- SrCaSn (Pnma), Y-on-Sr substitution (YSr), x_Y = 25%: DFT-r2SCAN calculated ε(lowest unoccupied) − ε(highest occupied) 0.000 eV
- GeSi4 (R3m), neutral Ge vacancy (VGe) (site 1 of 2), periodic cell with 30 atoms: GFN1-xTB (tight binding) calculated ε(lowest unoccupied) − ε(highest occupied) 0.000 eV
- HgZnS2 (P2), I-on-S substitution (IS) (site 2 of 4), x_I = 16.7%: RPBE+D3 calculated ε(lowest unoccupied) − ε(highest occupied) 0.000 eV
- B2NP (R3m): DFT-PBEsol calculated ε(lowest unoccupied) − ε(highest occupied) 0.064 eV
- Na6SbBi (P-6m2): rVV10 calculated ε(lowest unoccupied) − ε(highest occupied) 0.000 eV
- 2H-tin disulfide, N-on-S substitution (NS), +1.6% (0001) epitaxial strain, dopant fraction 1/18: r2SCAN+rVV10 calculated ε(lowest unoccupied) − ε(highest occupied) 1.025 eV
- indium arsenide (InAs), neutral In-on-As antisite (InAs), periodic cell with 32 atoms: DFT-PBEsol (remark: doubtful: the moment doesn't fit the electron count, so bands are partly filled on this k-mesh) calculated ε(lowest unoccupied) − ε(highest occupied) 0.000 eV
- ZnIn2S4, neutral Zn vacancy in a sheet, 28-atom cell: HSEsol calculated ε(lowest unoccupied) − ε(highest occupied) 0.096 eV, total magnetic moment per cell 2 Bohr magnetons, max. atomic spin moment ms 0.422 Bohr magnetons
- GaAlBAs3 (P3m1), neutral Ga vacancy (VGa), periodic cell with 24 atoms: HSEsol (remark: doubtful: the moment doesn't fit the electron count, so bands are partly filled on this k-mesh) calculated ε(lowest unoccupied) − ε(highest occupied) 0.000 eV, total magnetic moment per cell 1.499 Bohr magnetons, max. atomic spin moment ms 0.357 Bohr magnetons
- HfZrS4 (P-3m1), P-on-S substitution (PS) (site 3 of 4), 1/24 substitution: DFT-HSE06 calculated ε(lowest unoccupied) − ε(highest occupied) 0.000 eV
- CuAu-ordered Ga2AsSb (P-4m2), neutral Ga-on-Sb antisite (GaSb), 32-atom supercell at +2.4% (001) epitaxial strain: DFT-PBEsol (remark: doubtful: the moment doesn't fit the electron count, so bands are partly filled on this k-mesh) calculated ε(lowest unoccupied) − ε(highest occupied) 0.000 eV
- SnSiGe2 (Pm): AM05 calculated ε(lowest unoccupied) − ε(highest occupied) 0.016 eV
- rock salt yttrium nitride: DFT (LDA) calculated ε(lowest unoccupied) − ε(highest occupied) 0.113 eV
- Ag2PdO2 (C2/m), Bi-on-Pd substitution (BiPd), 1/7 substitution: DFT-PBE calculated ε(lowest unoccupied) − ε(highest occupied) 0.000 eV
- In4Sb3P (P-43m): DFT-r2SCAN calculated ε(lowest unoccupied) − ε(highest occupied) 0.043 eV
- WMoSe2Te2 (P-6m2), neutral Se vacancy (VSe), -0.75% biaxial epitaxial strain on (0001) (ordered-phase indexing), 24-atom simulation cell: HSE03 (remark: doubtful: the step to a band edge, which was taken from another method's bands, may not hold here) calculated ε(lowest unoccupied) − ε(highest occupied) 0.138 eV
- potassium tetrachloropalladate(II) (K2PdCl4) (P4/mmm), neutral Cl vacancy (VCl), 28-atom supercell at +0.75% (001) epitaxial strain: HSEsol calculated ε(lowest unoccupied) − ε(highest occupied) 1.845 eV, total magnetic moment per cell 1 Bohr magnetons, max. atomic spin moment ms 0.683 Bohr magnetons
- α-cadmium indium selenide, Na-on-Cd substitution (NaCd), +1% (001) epitaxial strain, dopant fraction 1/4: r2SCAN0 calculated ε(lowest unoccupied) − ε(highest occupied) 0.000 eV
- GaIn3N4 (P-43m): DFT-r2SCAN calculated ε(lowest unoccupied) − ε(highest occupied) 0.187 eV
- TiPN3 (Amm2), neutral P vacancy, 30-atom cell: DFT-PBEsol calculated ε(lowest unoccupied) − ε(highest occupied) 0.027 eV
- Ga7As4Sb3 (R3): DFT-PBEsol calculated ε(lowest unoccupied) − ε(highest occupied) 0.000 eV
- NaBaSrO6Cl (F-43m), Li-on-Na substitution (LiNa), 1/4 substitution: PBE0@PBE calculated ε(lowest unoccupied) − ε(highest occupied) 3.644 eV
- Y6Sc6In3Si2N13 (P1), distant pair: DFT-r2SCAN calculated ε(lowest unoccupied) − ε(highest occupied) 0.000 eV
- Zr2SSe2Te (P3m1), Ta-on-Zr substitution (TaZr) (6-fold site), 1/8 substitution: HSEsol (remark: doubtful: the step to a band edge, which was taken from another method's bands, may not hold here) calculated ε(lowest unoccupied) − ε(highest occupied) 0.000 eV
- In5P4As (Cm): DFT (LDA) calculated ε(lowest unoccupied) − ε(highest occupied) 0.027 eV
- In2Ga3As5 (P1), neutral As interstitial (As_{i}), periodic cell with 30 atoms: DFT-PBE (remark: doubtful: the moment doesn't fit the electron count, so bands are partly filled on this k-mesh) calculated ε(lowest unoccupied) − ε(highest occupied) 0.000 eV
- CsRbO6Cl2 (R3m), neutral Cl vacancy (VCl) (site 2 of 2), periodic cell with 30 atoms: HSE06@PBE calculated ε(lowest unoccupied) − ε(highest occupied) 3.256 eV, total magnetic moment per cell 1 Bohr magnetons, max. atomic spin moment ms 0.266 Bohr magnetons
- indium monotelluride (InTe) (I4/mcm), Cd-on-In substitution (CdIn) (10-fold site), 1/16 substitution: DFT-PBEsol calculated ε(lowest unoccupied) − ε(highest occupied) 0.000 eV
- laitakarite (Bi4Se3) (R-3m), Te-on-Se substitution (TeSe) (6-fold site), +0.8% (0001) epitaxial strain, dopant fraction 1/12: DFT (LDA) calculated ε(lowest unoccupied) − ε(highest occupied) 0.067 eV
- InGaSSe (P-6m2), Mg-on-In substitution (MgIn), 1/8 substitution: DFT (LDA) calculated ε(lowest unoccupied) − ε(highest occupied) 0.000 eV
- CuAu-I ordered InGaAs2 (P-4m2), Ge substituting for As, 1 in 16: DFT-PBE calculated ε(lowest unoccupied) − ε(highest occupied) 0.000 eV
- Sn2Ge7Si3 (P3m1): DFT-PBEsol calculated ε(lowest unoccupied) − ε(highest occupied) 0.000 eV